## NdCu₂Ge₂ (space group #139)
r²SCAN results
remark: 4f moments left out
total magnetic moment per atom: 0.00 μB per atom

## NaPrSe₂ (space group #166)
r²SCAN+rVV10 results
remark: 4f moments left out
total magnetic moment per atom: 0.00 μB per atom

## CeNb₃O₉ (space group #46)
r²SCAN+U results
total magnetic moment per atom: 0.00 μB per atom

## TmCuP₂Se₆ (space group #159)
PBE results
remark: 4f moments left out
total magnetic moment per atom: 0.00 μB per atom